DFT results

* HfZr3Sn4O12 [P1]: G0W0 with spin-orbit coupling calculated bandgap energy 3.5 eV